Computed values

Sc2CuAgSn2S6 (space group Cm, #8), +1% uniaxial strain parallel to [100] | GW (G₀W₀@r2SCAN) | calculated VBM–CBM gap: 1.56 eV
GaGe2Bi (space group I-42d, #122), lattice fixed to that of GaGe2Sb | HSE12 | calculated VBM–CBM gap: 0.00 eV
Ga2STe2 (space group Imm2, #44) | LDA | calculated VBM–CBM gap: 1.29 eV
Sr2PtAgN (space group P4/mmm, #123) | GGA-PBEsol | calculated VBM–CBM gap: 0.00 eV
BaSbAsO6 (space group P312, #149), P = 4 GPa | DD-r2SCANH | calculated VBM–CBM gap: 6.87 eV
rhombohedral NiF3 (space group R-3c) | HSEsol | calculated VBM–CBM gap: 0.00 eV
Pd2Te2SeS (space group Pm, #6) | HSE | calculated VBM–CBM gap: 0.00 eV
Cs2SrCaCl6 (space group Fm-3m, #225) | GGA-PBEsol | calculated VBM–CBM gap: 5.14 eV
Ba2Al7Ge (space group P-4m2, #115) | LDA | calculated VBM–CBM gap: 0.00 eV
GaAl4P2As3 (space group I-4m2, #119), -0.75% uniaxial strain parallel to [110] | HSE | calculated VBM–CBM gap: 2.07 eV
Te4Bi3AsSe2 (space group Cm, #8) | r2SCAN+D3(BJ) | calculated VBM–CBM gap: 0.46 eV
ordered In0.25Al0.75Se (space group P6_3mc, #186) | DD-r2SCANH | calculated VBM–CBM gap: 2.20 eV